compound	space group	functional	volume [A^3/atom]
ZrNiCuAl	F-43m	PBEsol	14.3